Simulation summary

formula  symmetry  case  functional  result
CuAl2  I4/mcm  Ru-O pair (Ru on Cu's site and interstitial O), θ phase structure, 96-site supercell  r²SCAN  Ru–O interatomic distance (most energetically favourable geometry identified) 3.82 Å
gas-phase silylation Ru(acac)2(CO)2 + SiH2Cl2 → Ru(SiHCl2)(acac)(CO)2 + Hacac  -  Hacac: acetylacetone (enol), acac: acetylacetonate  ωB97X-D3(BJ)  r(Ru–O) of the reacting bond in the first reactant 2.05 Å; Ru-O Mayer BO (reacting bond, reactant 1) 0.96; q_Hirshfeld(Ru) in the first reactant 0.45 e; R_H–Si (reacting bond in reactant 2) 1.47 Å; Mayer bond order of the second reactant's reacting hydrogen–silicon bond 0.94